Computed values

formula & symmetry & system & functional & remark & conduction band minimum below the vacuum level [eV] & experiment \\
\hline
Ga$_{2}$SeTe & - & atomically thin sheet & r2SCAN+rVV10 & doubtful & 3.71 & - \\
cristobalite-type germanium oxide & P4$_{1}$2$_{1}$2, No. 92 & (001) surface plane, 9.1 Å thick layer & DFT (PBE) & - & 6.14 & - \\
scheelite-type zirconium orthogermanate & - & (001) surface plane, 7.9 Å thick layer & DFT (PBE) & - & 3.53 & - \\
stishovite (SiO2) & P42/mnm & (001) surface, 6.7 Å film & DFT (PBEsol) & - & 4.89 & SiO2 (amorphous): electron affinity = 0.9 eV (300 K, approximate) \\
triclinic BrRe$_{3}$Se$_{2}$Te$_{2}$ & P$\bar{1}$, No. 2 & atomically thin sheet, 2 layers thick & DFT (PBE) & - & 5.02 & - \\
2H-germanium & - & (11$\bar{2}$0) surface plane, 12.0 Å thick hydrogen-passivated film & DFT (PBE) & - & 3.48 & - \\
cubic Cu$_{2}$O (dicopper oxide) & Pn$\bar{3}$m, No. 224 & (111) surface plane, 4.9 Å thick layer & PBEsol+U & - & 4.47 & Cu2O (Pn-3m): electron affinity = 3.1 eV (approximate value) \\
WZ indium(III) arsenide & - & (10$\bar{1}$0) surface plane, 11.2 Å thick layer & HSE06+D3(BJ) & - & 4.02 & InAs (F-43m): electron affinity = 4.9 eV (300 K) \\
ilmenite-type ZnSnO3 & R-3 & (0001) surface, 4.8 Å film & DFT (PBE) & - & 4.36 & - \\
tetragonal GaN$_{4}$Sc$_{3}$ & I4/mmm, No. 139 & (100) surface plane, 4.5 Å thick layer & DFT (r2SCAN) & - & 2.17 & - \\
HgTe (mercuric telluride) & - & (110)-oriented film, ~7 Å thick, outermost Te replaced by S & HSE06@PBE & - & 5.25 & - \\
orthorhombic LiN$_{3}$Si$_{2}$ & Cmc2$_{1}$, No. 36 & (110) surface plane, 13.8 Å thick layer & revTPSS & - & 1.57 & - \\
wurtzite magnesium selenide & - & (11$\bar{2}$0) surface plane, 8.4 Å thick layer & DFT (PBEsol) & - & 3.52 & - \\
PbSnSe2 & P4/nmm & (100) surface, 4.3 Å film & DFT (PBE) & - & 3.43 & - \\
rhombohedral Cl$_{6}$GeMn & R3, No. 146 & atomically thin sheet, layer count 1 & rev-vdW-DF2 & - & 5.62 & - \\
Sb4Se3S3 & P2/m & sheet, 2 layers & PBEsol+D3(BJ) & - & 5.11 & - \\
LiI (lithium iodide) & - & (110)-oriented film, ~11 Å thick, outermost I replaced by Br & PBE+D3(BJ)+SOC & - & 1.60 & - \\
monoclinic Al$_{4}$GeO$_{8}$ & C2/m, No. 12 & (001) surface plane, 15.1 Å thick layer & DFT (PBEsol) & - & 4.60 & - \\
2H β-gallium(II) selenide & - & atomically thin sheet, layer count 1 & DFT-LDA & - & 4.03 & GaSe (phase not stated): electron affinity = 3.35 eV \\
β-germanium(IV) nitride & P6$_{3}$/m, No. 176 & (0001) surface plane, 7.8 Å thick layer & PBEsol+D3(BJ) & - & 5.20 & - \\
monoclinic Hf$_{3}$SSe$_{5}$ & Cm, No. 8 & atomically thin sheet, 2 layers thick & rev-vdW-DF2 & - & 5.16 & - \\
rhombohedral BiSb (bismuth antimonide) & R3m, No. 160 & (11$\bar{2}$0) surface plane, 8.8 Å thick layer & DFT (PBEsol) & - & 4.04 & - \\
BP (boron monophosphide) & - & (110)-oriented film, thickness t ≈ 10 Å & WC & - & 5.15 & - \\
rhombohedral SbBr$_{3}$ (antimony(III) bromide) & R$\bar{3}$, No. 148 & atomically thin sheet, 4 layers thick & r2SCAN+D3(BJ) & - & 3.93 & - \\